ωB97M-V//ωB97X-D3(BJ) run on the gas-phase dissociative electron attachment e⁻ + Ir(O)H2 → Ir(O)H⁻ + H (remark: not checked against measurements) finished: thermochemical threshold energy at 0 K = 0.88 eV
CCSD(T)//ωB97X-D3(BJ) run on the gas-phase dissociative electron attachment e⁻ + IrI(CO)3 → IrI(CO)2⁻ + CO (remark: not checked against measurements) finished: thermochemical threshold energy at 0 K = -0.73 eV